According to r2SCAN+rVV10, a single Al adatom on bare monoclinic ZrO2(-111) has a shortest distance to an O atom at the transition state of the lowest-barrier hop of 2.04 Å, a saddle-point height over the outermost atom of the clean surface, lowest-energy hopping path of 0.85 Å, a net atomic charge from Bader analysis at the saddle of the easiest hop of 0.55 e and an adatom spin moment magnitude (Hirshfeld) at the lowest-barrier hopping saddle point of 0.29 μB.